Crystal	Symmetry	System	Functional	Largest lasting magnetic moment of any d shell in the paramagnetic regime [μB]	Largest instantaneous d-shell magnetic moment [μB]	QP mass enhancement
MgOSc2Ti	No. 123	-	PBEsol+DMFT	0.352	1.719	1.202
GaVZn	No. 194	at 1.5 GPa	PBEsol+DMFT	1.305	2.311	2.544